TASK run on vacant O site near the boundary between non-crystalline Al2O3 and non-crystalline SiO2, 1.2 Å into the amorphous Al2O3 from interface 2 (remark: one site in one model; the same calculation in HSE06 missed its lab check) finished: (-1/-2) charge transition level above the a-Al2O3 VBM = 4.97 eV